Computed values

Calculations on full-Heusler Fe2TaAl (Fm-3m) with r2SCAN yield a formation energy of -0.29 eV/atom.
Calculations on bonattite (CuSO₄·3H₂O) with r²SCAN+U yield a formation energy of -1.21 eV/atom. When CuSO4·3H2O (Cc) is measured, the formation enthalpy is -1684.3 kJ/mol for CuSO4(H2O)3 (bonattite, 298.15 K).
With r²SCAN+rVV10, we obtain for C16H14O2S (P-1) a formation energy of -0.12 eV/atom.
With r²SCAN+rVV10, we obtain for Y(NH3)Br3 (P-1) a formation energy of -1.31 eV/atom.
Calculations on NiCu₂O₄ (I4₁/a) with r²SCAN+U yield a formation energy of -0.68 eV/atom.
With r²SCAN+rVV10, we obtain for NaBrF6 (C2/m) a formation energy of -1.52 eV/atom.
With r2SCAN, we obtain for Ga₁₆Ru₇Hf₆ (Fm3̄m) a formation energy of -0.46 eV/atom.
With r2SCAN, we obtain for Hf₃GeP₂ (Immm) a formation energy of -1.15 eV/atom.
With r2SCAN, we obtain for Mg5Ga2Sn2 (Cmce) a formation energy of -0.11 eV/atom.
With r2SCAN, we obtain for V7Ru (Im-3m) a formation energy of -0.18 eV/atom.
Calculations on VOF₂ (P1) with r²SCAN+U yield a formation energy of -2.85 eV/atom.
With r2SCAN, we obtain for Pt₃Sr₂ (Immm) a formation energy of -0.93 eV/atom.
Calculations on In4Ga5Bi (Pmmn) with r2SCAN yield a formation energy of 0.08 eV/atom.
With r2SCAN, we obtain for ScPtSi (Pnma) a formation energy of -1.27 eV/atom.
Calculations on AlCa₃O (Pm3̄m) with r2SCAN yield a formation energy of -1.40 eV/atom.
Calculations on C₆H₁₃NO₂ (P1) with r²SCAN+rVV10 yield a formation energy of -0.39 eV/atom.
With r2SCAN, we obtain for Ir₂WTa (P4/mmm) a formation energy of -0.47 eV/atom.
Calculations on Ti2Rh6B (Fm-3m) with r2SCAN yield a formation energy of -0.73 eV/atom.
Calculations on ZnPdDy (P6̄2m) with r2SCAN yield a formation energy of -0.79 eV/atom.
Calculations on 6H-perovskite Ir₂Ba₃LiO₉ with r2SCAN yield a formation energy of -2.00 eV/atom.
With r2SCAN, we obtain for L21 AlMnAu₂ a formation energy of -0.37 eV/atom.
Calculations on NiCoY₂ (Amm2) with r2SCAN yield a formation energy of -0.20 eV/atom.
With r2SCAN, we obtain for NaHfO(AsO4) (C2/c) a formation energy of -2.47 eV/atom.
With r2SCAN, we obtain for Ir₅NiV₆ (P2/m) a formation energy of -0.50 eV/atom.
With r2SCAN, we obtain for Pt₄CrY₂Ge₃ (P4̄m2) a formation energy of -0.89 eV/atom.
With r2SCAN, we obtain for ZnCoSr₂N (P4/mmm) a formation energy of -0.37 eV/atom.
With r²SCAN+U, we obtain for Ni₂BaF₆ (P3̄1m) a formation energy of -2.93 eV/atom.
Calculations on La₅Te₄S (I4/mmm) with r²SCAN+rVV10 yield a formation energy of -1.92 eV/atom.
With r²SCAN+U, we obtain for NaInNpBr6 (P-31c) a formation energy of -1.49 eV/atom.
With r2SCAN, we obtain for Mg₃Y₂La (P4/mmm) a formation energy of -0.11 eV/atom.
With r2SCAN, we obtain for Al₇Cu₁₀ (C2/m) a formation energy of -0.23 eV/atom.
With r2SCAN, we obtain for AgPtPd₃ (C2/m) a formation energy of 0.00 eV/atom.